[PBEsol] D022 TaAl₃, (100) slab, 5.8 Å film: work function = 4.45 eV [experiment: TaAl3 (phase not stated): work function 3 eV (1500 K, approximate)]
[PBEsol] NiAs₂, thin (001)-oriented layer, about 9 Å thick, with Co for the outermost Ni: work function = 4.81 eV
[LDA] Bi2O2Se (I4/mmm), neutral Se vacancy, 25-atom cell, from the pure elements (remark: doubtful: it includes the strain energy of another functional's geometry): formation energy = 2.93 eV
[PBE] LaNi₂SiGe (#42): volume = 17.2 Å³/atom
[revPBE] bcc In, (001) slab, 9.5 Å film: work function = 3.73 eV [experiment: In (tetragonal, In type, I4/mmm): work function 4.08 eV]
[PBEsol] InGaO₃ II, neutral Ga vacancy, 30-atom cell: mean outward shift of the defect site's first shell of neighbours = 0.111 Å, largest shift of a host atom = 0.119 Å
[r2SCAN] MnS (#119), Ga on the Mn site, 1 in 16: substitution energy = 1.82 eV
[PBE] MgZn3O4 (Amm2): mean distance from Mg to its 4 nearest neighbours = 1.986 Å
[revPBE+D3(BJ)] AuCuCd₂Pb₂ (#22), (110) slab, 7.1 Å film (remark: doubtful): density of states within about 0.2 eV of the Fermi level = 0.401 states/eV per atom
[PBE] B1 ScN, (001) slab, 6.8 Å film: ionization potential = 3.50 eV
[LDA] ordered W₀.₅Mo₀.₅N (#156), O on the N site (site 4 of 4), 1 in 16: density of states within about 0.4 eV of the Fermi level = 0.412 states/eV per atom
[PBE] L11 NiCu, (10-10) slab, 3.6 Å film: work function = 4.78 eV
[LDA] Cd4Zn2Se3Te3 (Cm): bulk modulus = 53 GPa
[WC] SnGe₉Si₂ (#156), Bi on the Sn site, 1 in 4: theoretical gap between filled and empty levels = 0.000 eV
[PBE] PbSnSe₂ (#129), (100) slab, 8.7 Å film: mean distance to the nearest neighbour = 2.836 Å, distance between the film's outermost nuclei = 6.577 Å, shortest distance between two atoms = 2.805 Å
[PBEsol] BN (F-43m), C substituting for N, 1 in 27: substitution energy = 4.69 eV